crystal; symmetry; system; method; remark; result
PdSiS2Te; C2/m; -; r2SCAN+rVV10; -; volume 24 Å³ per atom
W3CrTa4N4; I4mm; -; PBEsol; -; density of states within about 0.4 eV of the Fermi level 0.295 states/eV per atom
ZrFeBiSrO6; R3; -; HSE06; not the ground state; computed band gap 3.6 eV
VZrN2; P3m1; biaxially strained by +2% in the (0001) plane; PBEsol; -; "density of states within about 0.4 eV of the Fermi level 0.639 states/eV per atom; mean in-plane stress, positive in tension 6.568 GPa"